Formula & Space group & System & Functional & Mean lattice thermal conductivity at 300 K by the Boltzmann equation in r2SCAN, with one element's mass changed [W/(m K)] & Lattice thermal conductivity in its best direction at 300 K by the Boltzmann equation in r2SCAN, with one element's mass changed [W/(m K)] & Lattice thermal conductivity in its worst direction at 300 K by the Boltzmann equation in r2SCAN, with one element's mass changed [W/(m K)] & Ratio of the best direction's lattice thermal conductivity to the worst's at 300 K by the Boltzmann equation in r2SCAN, with one element's mass changed & Mean lattice thermal conductivity with one isotope of each element at 300 K by the Boltzmann equation in r2SCAN, with one element's mass changed [W/(m K)] & Mean width of the phonons, as a share of their frequency, at 300 K by the Boltzmann equation in r2SCAN, with one element's mass changed [%] \\
\hline
BT4 (BaTi$_{4}$O$_{9}$) & Pmmn & temperature: 300, mass of: Ba, mass: 6.0 & Boltzmann equation in r2SCAN, with Ba's mass set to 6 & 3.40 & 4.63 & 2.76 & 1.68 & 3.41 & 4.00 \\